First-principles data

| Formula | Symmetry | Functional | Electrons per atom (filled shells, Ir 5d) | Band centre from the Fermi level (filled shells, Ir 5d) [eV] | Electrons per atom (filled shells, Pt 5d) | Band centre from the Fermi level (filled shells, Pt 5d) [eV] |
|---|---|---|---|---|---|---|
| PtIr2NiLa6 | R3 | r2SCAN | 8.0 | -2.71 | 8.9 | -3.77 |